DFT results

intermetallic U2NiZnSn2 (#187), +3% biaxial strain parallel to (0001)
functional: vdW-DF-cx
calculated bandgap energy: 0.0 eV

strontium yttrium potassium selenide (SrYKSe3) (#63)
functional: HSE06
remark: doubtful: the cell's symmetry or starting geometry may have kept it from a lower structure
calculated bandgap energy: 2.8 eV

gold copper gallium sulfide (AuCu2GaS4) (#1)
functional: HSE06
calculated bandgap energy: 0.0 eV

Cs2NaFeI6 (P-3m1)
functional: r2SCAN+SOC
calculated bandgap energy: 0.6 eV

Hg6Mg2S5Se3 (#156)
functional: HSE06
calculated bandgap energy: 0.4 eV

intermetallic MgSc5Mn3Ni3 (#44)
functional: HSE12s
calculated bandgap energy: 0.0 eV

MgTlSbBr6 (#163)
functional: HSE06
calculated bandgap energy: 3.4 eV

calcium tin selenide (CaSn4Se5) (#166), strained +3.6% in shear between [0001] and [11-20]
functional: HSE06
calculated bandgap energy: 0.2 eV